Simulation summary

Formula & Symmetry & Case & Theory & Remark & Result \\
\hline
Nb2RhAu2 & Immm & neutral Nb-on-Au antisite, 35-atom cell & r²SCAN & - & average outward displacement of the defect's nearest neighbors 0.015 Å; maximum host-atom displacement Δr$_{max}$ 0.130 Å \\
Zr$_{2}$In & C2/m & (001) facet, 6.9 Å slab & SOGGA & - & near-Fermi-level density of states (DOS, window half-width ≈ 0.2 eV) 1.116 states/eV per atom \\
Sr2Ru3O8 & C2/m & (110) surface, 5.4 Å film & HSE & - & electron affinity 2.90 eV \\
V$_{5}$Cr$_{4}$ & I4/mmm & (110) facet, 6.1 Å slab & mBEEF & - & vacuum work function 4.82 eV \\
CaRh$_{4}$P$_{3}$ & P4/mmm & Fe-on-Rh substitution, 1 out of 16 & TM & - & near-Fermi-level density of states (DOS, window half-width ≈ 0.4 eV) 0.356 states/eV per atom \\
SnGe$_{2}$N$_{4}$ & I-42d & Bi-on-Sn substitution, 1 out of 4 & DFT-LDA & doubtful: the moment doesn't fit the electron count, so bands are partly filled on this k-mesh & net spin magnetic moment per cell 0.777 Bohr magnetons; maximum spin magnetic moment on a single atom 0.095 Bohr magnetons \\
SnSi5C3Ge3 & Pmm2 & - & r²SCAN & - & near-Fermi-level density of states (DOS, window half-width ≈ 0.4 eV) 0.076 states/eV per atom \\
MgBe$_{2}$P$_{2}$ & P-3m1 & - & GGA-PBEsol & - & theoretical largest energy gap near the Fermi level 0.566 eV; theoretical gap between the highest occupied and lowest unoccupied levels 0.566 eV \\
Cs$_{2}$RbI$_{3}$ & Immm & - & SevenNet-0 (machine-learned potential) & - & E$_{f}$ -1.66 eV/atom \\
Fe$_{2}$Zr$_{2}$CSi$_{2}$ & C2/m & - & GGA-PBEsol & - & cell parameter a 10.02 Å; length of lattice vector b 3.689 Å; c-axis length 6.384 Å; crystallographic density D$_{x}$ 6.459 g/cm^3; average nearest-neighbor distance 2.075 Å; β (conventional cell) 127.9 degrees \\
In$_{5}$GaP$_{4}$As$_{2}$ & P3m1 & neutral As-on-P antisite defect (site 1 of 4), 36-atom cell, chemical potentials of the pure elements & r²SCAN & - & E$_{f}$ 0.00 eV \\
ZrSn$_{3}$S$_{8}$ & P3m1 & P-on-S substitution (site 4 of 8), 1 out of 24 & r2SCAN+D3(BJ) & - & theoretical largest energy gap near the Fermi level 0.542 eV; theoretical gap between the highest occupied and lowest unoccupied levels 0.542 eV \\
ordered InSe$_{0.75}$S$_{0.25}$ & - & two-dimensional (2D) nanosheet & GGA-PBEsol & doubtful & valence band maximum below the vacuum level 6.14 eV \\
HfNiGe$_{2}$ & P4/nmm & (100) facet, 7.6 Å slab & r²SCAN & - & near-Fermi-level density of states (DOS, window half-width ≈ 0.2 eV) 0.586 states/eV per atom \\
PbSn$_{5}$Te$_{6}$ & C2/m & (010) facet, 20.1 Å slab & HSEsol & - & electron affinity 4.32 eV \\
NiAs-type BaO & P6$_{3}$/mmc & P-on-O substitution, 1 out of 24 & r²SCAN & doubtful: two programs disagree under PBEsol & maximum spin magnetic moment on a single atom 0.623 Bohr magnetons \\
Ir$_{3}$RhAl$_{4}$ & I4/mmm & (100) facet, 6.3 Å slab & r2SCAN+SOC & - & near-Fermi-level density of states (DOS, window half-width ≈ 0.2 eV) 0.450 states/eV per atom \\
WNi$_{3}$ & P6$_{3}$/mmc & - & EAM (force field) & without LO-TO splitting & highest optical phonon frequency at Γ 299 cm-1 \\
ordered CdS$_{0.8}$Se$_{0.2}$ & I-4 & - & GGA-PBEsol & without LO-TO splitting & highest optical phonon frequency at Γ 289 cm-1 \\
Ta2SnO6 & C2/c & Fe substituting for Sn, 1 in 4 & r2SCAN+rVV10 & - & net spin magnetic moment per cell 4 Bohr magnetons; maximum spin magnetic moment on a single atom 3.428 Bohr magnetons \\
BaHBr$_{2}$ & P2/m & neutral vacancy on the H sublattice, 32-atom cell, chemical potentials of the pure elements & r²SCAN & - & E$_{f}$ 2.12 eV \\
InAsF$_{6}$ & R-3 & (11-20) facet, 11.4 Å slab & r2SCAN+SOC & - & valence band maximum below the vacuum level 7.88 eV \\
Zr$_{3}$RhCo$_{2}$Ga$_{3}$ & P-62m & - & PET-OMat-S (machine-learned potential) & - & average volume per atom 16.1 Å^3/atom \\
CsVO$_{3}$ & Pbcm & - & HSEsol & - & theoretical E$_{g}$ (direct) 4.612 eV \\
SrCuMnTe3 & P21/m & (001) surface, 9.0 Å film & optPBE-vdW & - & vacuum work function 5.13 eV \\
Ag$_{3}$Zn$_{2}$F$_{8}$ & C2/m & (010) facet, 9.6 Å slab & HSE12s & - & theoretical bandgap 0.00 eV \\
BaAl$_{2}$S$_{4}$ & - & thin (100)-oriented layer, about 8 Å thick, orientation given in the ordered crystal's axes, with selenium in place of the outermost sulfur & r²SCAN & - & electron affinity 2.76 eV \\
Ir$_{3}$InB & Pm-3m & neutral vacancy on the B sublattice, 40 atoms/cell & r²SCAN & - & near-Fermi-level density of states (DOS, window half-width ≈ 0.4 eV) 0.394 states/eV per atom \\
PNO & I212121 & neutral P vacancy, 48-atom cell & HSE & - & average outward displacement of the defect's nearest neighbors -0.179 Å; maximum host-atom displacement Δr$_{max}$ 0.916 Å \\
Hf$_{2}$ZrTiN$_{4}$ & R-3m & (11-20) facet, 4.7 Å slab & optPBE-vdW & - & near-Fermi-level density of states (DOS, window half-width ≈ 0.2 eV) 0.630 states/eV per atom \\
YWN3 & Ama2 & (100) surface, 7.5 Å film & DFT-LDA & - & valence band maximum below the vacuum level 4.58 eV \\
TaMo & - & (001) film, about 11 Å thick ({110} on the underlying cubic axes) & DFT-LDA & - & vacuum work function 4.94 eV \\